Computed values

Calculations on tetragonal CeAsTe (I4/mmm, No. 139) with r2SCAN+rVV10 yield a formation energy per atom of -1.4 eV per atom.